First-principles data

At the HSE06 level, In3GaPAs3 (space group P3m1) shows a calculated band gap of 0.5 eV.
At the HSE06 level, Li2Pd3Zn (space group P4/mmm) shows a calculated band gap of 0.0 eV.
At the r²SCAN50 level, AcGaF6 (space group R-3m) (external pressure of 4 GPa) shows a calculated band gap of 13.0 eV.
According to HSE12s, Lu4Au3Li (space group P4/mmm) has a calculated band gap of 0.0 eV.